1. Mo8O26Zr [P-1, No. 2]: r²SCAN+rVV10 (remark: without LO-TO splitting) highest zone-center phonon frequency 1016 cm⁻¹